First-principles data

1. BiSbSTe<sub>2</sub> (R3m, No. 160), 2D form, number of layers: 1: MS2 (remark: doubtful) ionization potential 4.97 eV
2. Li<sub>3</sub>Na<sub>3</sub>Cl<sub>4</sub>I<sub>2</sub> (P2/m, No. 10), (110) surface plane, film 3.5 angstroms in thickness: DFT (PBE) (remark: doubtful: it includes the strain energy of another functional's geometry) specific surface energy 0.32 J m⁻²